Calculated properties

formula, space group, method, net spin moment [Bohr magnetons per atom]
Ti₃Zn₂Ga, Cmmm, r²SCAN, 0.00